NaPSe3 (space group C2/m) by r²SCAN → formation enthalpy -0.53 eV/atom
In2Ga3P4As (space group Imm2) by PET-OMAD-S (machine-learned potential) → volume per atom 22.6 Å^3/atom
GaAlAsSb (space group P3m1), neutral antisite gallium on the antimony sublattice (next to 4 Ga), relative to the pure elements, supercell of 36 atoms by GGA-PBEsol (remark: doubtful) → defect formation energy 0.93 eV
cadmium telluride(010) surface (space group Pbca), 4.6 Å thick film by WC → theoretical smallest valence-to-conduction band gap at the same k-point 2.413 eV [experiment: bulk CdTe (zincblende, F-43m): band gap 1.43 eV (298 K)]
Ti6PtTe2 (space group P-62m), neutral Pt-on-Te antisite, 27-atom cell by HSE03 → average DOS within approximately ±0.4 eV of the Fermi level 0.673 states/eV per atom
Ca-Pt-Al compound Ca2PtAl3 (space group R-3m), neutral antisite calcium on the aluminum sublattice, 24-atom supercell by r2SCAN+SOC → average DOS within approximately ±0.4 eV of the Fermi level 0.432 states/eV per atom
yttrium palladium boride Y2Pd6B (space group Fm-3m), cobalt on the palladium site, sublattice concentration 1/24 by HSE (remark: doubtful: it includes the strain energy of another functional's geometry) → substitution energy 1.78 eV
radium rhodium fluoride RaRhF6 (space group R-3m), (11-20) facet, 11.4 Å thick film by GGA-PBEsol → net magnetic moment μ 0.12 Bohr magnetons per atom
hafnium titanium vanadium selenide HfTiVSe6 (space group Cm) by vdW-DF-cx → net magnetic moment μ 0.13 Bohr magnetons per atom
zeta′-Au5Sn, manganese on the gold site (next to 9 Au and 3 Sn), sublattice concentration 1/20 by HSE → substitution energy -0.76 eV
TaCu2Al (space group P4/mmm), neutral Al vacancy, 32-atom cell by HSE03 → average DOS within approximately ±0.4 eV of the Fermi level 0.457 states/eV per atom
Cu3Au-type Mn3Sb(111) surface, 4.3 Å thick film by HSE → net magnetic moment μ 3.22 Bohr magnetons per atom
LiCa2Y3S6 (space group C2/m) by HSE → volume per atom 21.3 Å^3/atom
scandium nickel aluminum nitride ScNiAlN (space group P4/nmm), (100) facet, 8.3 Å thick film by GGA-PBEsol → E_surf 1.74 J m⁻²
gold tin bismuth antimonide Au3SnBiSb (space group Cmcm) by optB88-vdW → formation enthalpy 0.07 eV/atom
RaBiO2I(100) surface (space group Cmcm), 12.3 Å thick film by HSE → electron affinity 3.42 eV
zirconium rhodium arsenide ZrRhAs (space group Pnma) by r²SCAN → formation enthalpy -1.17 eV/atom
MgZn5Se4Te2 (space group P31m) by HISS → effective mass of electrons 0.16 m₀
In4Te2SeS (space group R3m), antimony on the tellurium site (site 1 of 2), sublattice concentration 1/8 by rVV10 → substitution energy 1.16 eV
Mn-Fe compound MnFe (space group P-6m2) by GGA-PBEsol → theoretical electronic band gap 0.00 eV
Rb2NiCl5 (space group I4mm) by r2SCAN+rVV10 → directional harmonic mean hole mass ⟨1/mh*⟩⁻¹ 1.662 m₀, maximum atom-resolved spin moment 0.852 Bohr magnetons
barium thallium chromium oxide BaTl2Cr2O8 (space group R-3m), neutral chromium vacancy defect, 26-atom supercell by HSE → theoretical widest band gap in the vicinity of the Fermi level 2.895 eV, theoretical energy gap between occupied and unoccupied states 2.895 eV
hafnium zirconium aluminum carbide HfZr3Al2C2 (space group P3m1), nitrogen on the carbon site (next to 6 Zr), sublattice concentration 1/8 by r²SCAN → average DOS within approximately ±0.4 eV of the Fermi level 0.321 states/eV per atom
V-Fe-Ir compound V6FeIr (space group Pm-3), manganese on the iron site, sublattice concentration 1/4 by r2SCAN+rVV10 → average DOS within approximately ±0.4 eV of the Fermi level 0.723 states/eV per atom
lanthanum cobalt carbide LaCoC (space group P2_1/c), (001) facet, 11.1 Å thick film by GGA-PBEsol → average DOS within approximately ±0.2 eV of the Fermi level 0.734 states/eV per atom
FrCdP (space group P4/nmm), (100) surface, 9.0 Å film by N12-SX (remark: doubtful: it includes the strain energy of another functional's geometry) → E_surf 0.36 J m⁻²
HgTeSe2 (space group C2/m), sheet, 1 layer by HSE06+D3 → theoretical smallest valence-to-conduction band gap at the same k-point 2.289 eV
MgCd7S4Se4 (space group P1), indium on the cadmium site (site 2 of 7), sublattice concentration 1/14 by mBEEF (remark: doubtful: it includes the strain energy of another functional's geometry) → substitution energy 1.12 eV
Ti-Pt compound TiPt7 (space group I4/mmm) by GGA-PBEsol → average DOS within approximately ±0.2 eV of the Fermi level 0.875 states/eV per atom, isotropic shear modulus μ (Hill approximation) 94.83 GPa, Hill-averaged Young's modulus 255.2 GPa, C11 364.3 GPa, C12 242.6 GPa, C13 222.3 GPa
Ta4InSe4S4(001) surface (space group F-43m), 5.2 Å thick film by PET-MAD-S 1.6 (machine-learned potential) → E_surf 0.32 J m⁻²
cupric oxide (space group P4_2/mmc) by LDA → average DOS within approximately ±0.4 eV of the Fermi level 0.563 states/eV per atom
Pt-Sn compound Pt3Sn2 (space group Pnma) by HSE (remark: doubtful: it includes the strain energy of another functional's geometry) → formation enthalpy -0.58 eV/atom